| compound | space group | case | theory | remark | result |
|---|---|---|---|---|---|
| As15BiIn16 | I-43m, No. 217 | - | r²SCAN+rVV10 | - | bulk modulus B0 58 GPa |
| CoGa2Hf6 | P-62m, No. 189 | - | DFT (PBEsol) | - | magnetic moment 0.0 Bohr magnetons per atom |
| Hf2CS MAX phase | P63/mmc | - | DFT (r2SCAN) | - | shear modulus 132 GPa; Young's modulus 320 GPa |
| Ru5Si4Zn | R-3m, No. 166 | - | DFT (r2SCAN) | - | magnetic moment 0.0 Bohr magnetons per atom |
| Ba3Nb4O12 | Im-3m, No. 229 | V_O^{0}, O-rich limit | DFT (r2SCAN) | - | defect formation energy 6.4 eV |
| CoMgOS | P63mc, No. 186 | - | r²SCAN+rVV10 | - | bulk modulus B0 87 GPa |
| Li4S8Zr3 | R-3m, No. 166 | - | DFT (r2SCAN) | - | E_form -1.7 eV per atom |
| Cu2GeHgSTe3 | Cm, No. 8 | (110) surface plane | DFT (r2SCAN) | - | surface energy σ 0.3 J m-2 |
| CPa | Fm-3m, No. 225 | - | DFT (r2SCAN) | - | bulk modulus B0 180 GPa |
| S2Sc3Se | Immm, No. 71 | - | r²SCAN+rVV10 | - | particle elongation (Gibbs–Wulff construction) 1; equilibrium morphology flatness 1.035; mean specific surface energy of the Wulff polyhedron 0.70 J m-2; E_form (5 nm NP) -1.919 eV per atom; equilibrium crystal shape (ECS) sphericity Ψ 0.81 |
| B3NiZr3 | Cmcm, No. 63 | (021) surface plane, spin polarization neglected | DFT (r2SCAN) | - | surface energy σ 2.3 J m-2 |
| LaN2OTa | P1, No. 1 | - | DFT (r2SCAN) | - | magnetic moment 0.0 Bohr magnetons per atom |
| ordered CdSe0.8S0.2 | I-4, No. 82 | - | DFT (r2SCAN) | - | D_calc 5.38 g/cm³; formation energy with respect to competing phases 3 meV per atom; E_coh 2.61 eV per atom |
| BCrF5 | C2/c, No. 15 | - | r²SCAN+U | the magnetic order is undecided | magnetic moment 0.6 Bohr magnetons per atom |
| Se4SiZn2 | I-4, No. 82 | - | DFT (r2SCAN) | - | D_calc 4.83 g/cm³; formation energy with respect to competing phases 25 meV per atom; E_coh 3.22 eV per atom |
| B2 CuPd | Pm-3m, No. 221 | (110) surface plane | RPBE | - | hydrogen adsorption energy calculated with the RPBE functional -0.39 eV |
| CaF2 | Pnma | interstitial Mg | the study of a defect (r²SCAN, against HSE06's band edges) | - | energy of formation of the defect with the Fermi energy at the gap centre, in the growth limit that favours it 0.14 eV; interstitial formation energy at mid-gap (elemental reference) 0.14 eV |
| BaO12Sr3Ti4 | I4mm, No. 107 | Rh_Ti | the study of a defect (r²SCAN, against HSE06's band edges) | - | energy of formation of the defect with the Fermi energy at the gap centre, in the growth limit that favours it -0.06 eV |
| B16Nb15Os | Cmm2, No. 35 | (010) surface plane | DFT (r2SCAN) | - | surface energy σ 3.2 J m-2 |
| ordered Mg0.75Hg0.25S | P-43m, No. 215 | - | hybrid DFT (HSE06) | - | calculated minimum direct band gap 3.02 eV |
| α-BaO8P2Sn | - | - | DFT (r2SCAN) | - | formation energy of a surface O vacancy 3.88 eV |
| Ga2BiP | I-42d | interstitial In | the study of a defect (r²SCAN+rVV10, against HSE06's band edges) | - | energy of formation of the defect with the Fermi energy at the gap centre, in the growth limit that favours it 2.79 eV; interstitial formation energy at mid-gap (elemental reference) 2.71 eV |
| HfNZr4 | P63/mmc, No. 194 | (10-11) surface plane | DFT (r2SCAN) | - | surface energy σ 1.9 J m-2 |
| Ge4Zr5 | P63/mcm, No. 193 | (0001) surface plane | DFT (r2SCAN) | - | surface energy σ 1.6 J m-2 |